First-principles data

With LDA, we obtain for B₄CCl₆O (space group R3m) a calculated energy band gap of 3.87 eV.
With r2SCAN0+SOC, we obtain for Cd₄S₂SeTe (space group R3m) (+1.5% uniaxial strain parallel to [11̄00]) a calculated energy band gap of 1.36 eV.
Calculations on B₄GaP₄Sb (space group I4̄) with HISS yield a calculated energy band gap of 2.01 eV.
With LDA, we obtain for CSi₅ (space group Imm2) (P = 6 GPa) a calculated energy band gap of 0.00 eV.